DFT results

hexagonal boron nitride, C_N-C_N associate, at the measured lattice, charge +1, spin 1/2, about C2v symmetry, nucleus: N with 3 B at 1.42 to 1.46 Å, 2.56 Å from the atom with the most spin by PBEsol on HSE06 geometries -> isotropic part of the nitrogen-14 hyperfine tensor 2.18 MHz, axial part b of the ¹⁴N hyperfine interaction (A∥ = a_iso + 2b) 5.85 MHz, e²Qq/h (¹⁴N) 1.27 MHz, spin density integrated over the atom's Voronoi cell 0.113 electrons
wurtzite AlN (P63mc), Ca on Al's site, charge 0, spin 1/2, about Cs symmetry, nucleus: N with 4 Al at 1.86 to 1.90 Å, 2.78 Å from the atom with the most spin, mean of 2 alike by PBEsol on HSE06 geometries -> isotropic part of the nitrogen-14 hyperfine tensor 1.91 MHz, axial part b of the ¹⁴N hyperfine interaction (A∥ = a_iso + 2b) 3.56 MHz, e²Qq/h (¹⁴N) -0.09 MHz, spin density integrated over the atom's Voronoi cell 0.066 electrons
wurtzite gallium(III) nitride (P6₃mc), Mg_Ga-Fe_Ga associate, charge -1, spin 5/2, about Cs symmetry, nucleus: N with 3 Ga at 1.94 Å and 1 Fe at 1.98 Å, 1.98 Å from the atom with the most spin, mean of 2 alike by HSE06 hybrid DFT -> isotropic part of the nitrogen-14 hyperfine tensor 4.89 MHz, axial part b of the ¹⁴N hyperfine interaction (A∥ = a_iso + 2b) 1.00 MHz, e²Qq/h (¹⁴N) -0.88 MHz, EFG asymmetry (Vxx − Vyy)/Vzz 0.03, spin density integrated over the atom's Voronoi cell 0.155 electrons, integrated s spin density inside the atomic PAW sphere 0.009 electrons
β-silicon nitride, Ge_Si-Ge_Si associate, charge -1, spin 1/2, about C1 symmetry, nucleus: N with 2 Si at 1.65 to 1.68 Å and 1 Ge at 1.91 Å, 1.91 Å from the atom with the most spin by r2SCAN on HSE06 geometries (remark: this charge is never the stable one; in a test radical the isotropic part was over 25% off the all-electron value) -> isotropic part of the nitrogen-14 hyperfine tensor 90.1 MHz, axial part b of the ¹⁴N hyperfine interaction (A∥ = a_iso + 2b) 7.24 MHz